Computed values

According to transition-state theory on r²SCAN+rVV10, the etch step (*Si)2Si(OH)2 + H2O(g) → (*Si)Si(OH)3 + *SiH (H2O breaking the Si-Si back bond; once the site has reacted with 1 H2O) on slab of Si(111) whose top-layer atoms are each capped with one H (1.15 nm² surface cell) (remark: this method missed its lab check on barriers) has a base-10 logarithm of the reaction rate in s⁻¹ per unoccupied site, starting from the gaseous reactant at 1 Torr and 25 °C of -13.0, a base-10 logarithm of the reaction rate in s⁻¹ per unoccupied site, starting from the gaseous reactant at 1 Torr and 250 °C of -6.9, a base-10 logarithm of the reaction rate in s⁻¹ per unoccupied site, starting from the gaseous reactant at 1 Torr and 600 °C of -3.6, a decadic logarithm of the barrier-crossing rate constant in s⁻¹ from the adsorbed state at 25 °C of -9.9, a decadic logarithm of the barrier-crossing rate constant in s⁻¹ from the adsorbed state at 250 °C of -0.8 and a decadic logarithm of the barrier-crossing rate constant in s⁻¹ from the adsorbed state at 600 °C of 4.0.

According to r²SCAN+rVV10, acetylacetone (enol) adsorbed on fluorinated bixbyite In2O3(111), with 3.4 bridging F per nm² (molecularly adsorbed at 0.56 per nm²) (remark: at best metastable, as a reacted form is lower in r2SCAN+rVV10; a bond of the surface opens) has a length of the shortest adsorbate-to-surface O-In bond of 2.31 Å, a d_min(H···F) for O-H···F hydrogen bonds donated by the adsorbate of 1.34 Å, a maximum change in O–H bond length upon adsorption of 0.021 Å and a maximum change in C–O bond length upon adsorption of 0.020 Å.

According to DFT (r2SCAN), an O atom (bonded to 1 In, 1 Ga and 1 Zn; 3.13 Å from the defect) at interstitial H (charge -1; as a hydroxyl; nearest metals Zn at 2.4 Å, Ga at 2.5 Å, In at 2.6 Å, In at 2.7 Å and Zn at 3.0 Å) in amorphous InGaZnO4 (cooled at 3 K/ps) (remark: such values missed their lab check; a learned potential made the glass; it may ionize in a larger cell; metals trap two of the electrons, and in HSE06 such forms are almost never as stable as charge +1; includes a lasting rearrangement of the glass) has an oxygen-17 quadrupolar coupling C_Q of 4.39 MHz and an EFG asymmetry parameter η of 0.46.

According to a collision-limit estimate on ωB97M-V//PBE0-D3(BJ), the gas-phase reaction BH2(tBu) → BH2 + tBu (remark: not checked against measurements) has a log10 of an upper bound on the high-pressure rate constant in s⁻¹ at 200 °C of -25.8, a log10 of an upper bound on the high-pressure rate constant in s⁻¹ at 300 °C of -18.0 and a log10 of an upper bound on the high-pressure rate constant in s⁻¹ at 400 °C of -12.5.

According to HSE06+D3(BJ), an Hf3≡O• dangling bond near the a-HfO₂/1L MoS₂ interface (1.5 Å into the a-HfO₂ from interface 2) (remark: one site in one model) has a spin-only total magnetic moment of the supercell, charge state 0 of 1 μB, a minimum bond length at the O atom (O–Hf bond), charge state 0 of 2.247 Å, an atomic charge of O in the intrinsic atomic orbital basis, charge state 0 of -0.62 e and a maximum Hirshfeld spin moment on a single atom (O), charge state 0 of 0.58 μB.

According to one-shot HSE06 on r²SCAN+rVV10 orbitals and geometries, a free-standing β-Ga₂O₃ (100) slab (C2/m phase) with 6 cation layers (-2% biaxially strained bare slab, indexed to a 12.2 × 3.0 × 5.8 Å cell) (remark: not checked against measurements; the k-mesh can miss a band edge) has an electron affinity E_vac − E_C (bulk E_C, avg. of both faces) of 4.01 eV.

At the r²SCAN-D4/SMD//B3LYP-D4 level, Si-O scission by HF with HCl (aqueous, SiO₂ modeled as the cluster Si(OSiH₃)₃-OH) (reactants plus 3 explicit H2O, preformed etchant complex conc. 1 M, associative mechanism, alt. to lowest path found) (remark: this method missed its lab check) shows a Gibbs energy of activation at 25 °C taken as the largest increase from the reactants or any preceding minimum of 64.4 kJ/mol.

At the r²SCAN+rVV10 level, trimethylindium adsorbed on a full inhibitor layer of (dimethylamino)trimethylsilane (bound by SiMe3(NMe2) + H* → SiC3H9* + C2H7N; 2.8 per nm²) on amorphous SiO2 with 4.1 OH per nm² (1.45 nm² cell) (remark: one patch of a glass that a learned potential made; the slab has a lower form) shows a d(In_ads–O_surf), shortest of 3.18 Å, a z(In, precursor) − z(top heavy atom, undisturbed layer) of -0.5 Å and a net Bader charge of the adsorbed molecule of 0.02 e.

At the hybrid DFT (HSE06) level, a single oxygen vacancy near the interface between (100)-oriented orthorhombic Hf₀.₅Zr₀.₅O₂ and the amorphous Al₂O₃ beneath it (distance to interface 1 = 0.0 Å, in a-Al₂O₃, nearest neighbors 2 × Al, 1 × Hf, 1 × Zr) (remark: one site in one model; this method missed its lab check) shows a Fermi-contact term A_iso for Zr-91, atom of highest spin density, q = -1 of 60.9 MHz.

At the ωB97M-V/C-PCM//B3LYP-D4 level, the reaction in water with reactants H₃PO₄ and Al(OH)₂(SbH₂)(H₂O) and products P(O)(OH)₂(OAl(OH)₂(H₂O)) and SbH₃ (1 mol dm⁻³ in pure water, undissociated forms, no explicit solvent) (remark: checked against only a few measurements) shows a reaction Gibbs energy Δ_rG at 25 °C of -128.1 kJ/mol.

According to transition-state theory on ωB97M-V//r²SCAN+rVV10, the reaction O-H* + HfCp2Me2 → O-Hf(C5H5)Me2* + CpH (HfCp2Me2 = bis(cyclopentadienyl)dimethylhafnium) at a full inhibitor layer of (dimethylamino)trimethylsilane (bound by SiMe3(NMe2) + H* → SiC3H9* + C2H7N; 2.5 per nm²) on amorphous HfO₂ with 6.7 OH/nm² (1.19 nm² supercell, gas pressure 10 Pa) (remark: not checked against measurements; from a constrained structure, not a true saddle; one patch of a glass that a learned potential made; with estimated vibrations) has a log10(k/s⁻¹) from the adsorbed state at 250 °C of -12.6.

According to hybrid DFT (HSE06), H_i near the SiO₂/4H-SiC interface, polar (0001) and (000-1) faces (4.6 Å into the 4H-SiC from interface 1, the Si face, (0001), of 4H-SiC against SiO2, bonded to 1 C + 1 Si at charge +1, bonded to 3 Si at charge -1) (remark: one site in one model; shallow levels aren't counted; its depth differs with its charge) has an equilibrium defect charge at E_F − E_V = 0, referenced to the 4H-SiC valence band of 1 e and a lowest-formation-energy charge state at the 4H-SiC conduction band minimum of -1 e.

According to ωB97M-V//ωB97X-D3(BJ), the electron-impact fragmentation of CHClBrI gas into the cation CHBrI⁺ and the atomic anion Cl⁻ (remark: not checked against measurements) has a 0 K thermochemical limit for the reaction of 7.52 eV.

At the r²SCAN with semicore states level, an O atom (bonded to 3 In and 1 Zn at 2.08 to 2.27 Å) in non-crystalline In–Ga–Zn oxide with [In]:[Ga]:[Zn] = 1:1:4 (quenched structure 3, no defects) (remark: such values missed their lab check; a learned potential made the glass; the sign means little, as η is near 1) shows an oxygen-17 quadrupolar coupling C_Q of 2.18 MHz.

At the PBEsol on rescaled r²SCAN geometries (VASP) level, Si replacing B at the coherent twin interface with (111) twin plane in BAs in F4̄3m (polar rotation twin boundary, defect charge +1, with respect to the same defect in the bulk on the lower-energy side) (remark: not checked against measurements; uncertain by about 0.005 eV from the potential step across the fault) shows a site energy E_site in hexagonal (ABA) stacking at a distance of 1.1 Å from the central plane of the fault in the anion-face direction of -0.056 eV and a site energy ΔE in a cubic stacking environment, 1.7 Å from the centre of the planar defect towards the cation-terminated face of -0.008 eV.

At the rev-vdW-DF2 level, imidazole adsorbed on Mo(110), with half a layer of O in threefold hollows (2×1) (coverage 0.89 per nm², reacted: split into C3H3N2 (on Mo) and H (on Mo), 1 C-H bond opened) (remark: not checked against measurements; other products may be lower) shows a reactive adsorption energy from the gas (negative if exothermic) of -1.92 eV.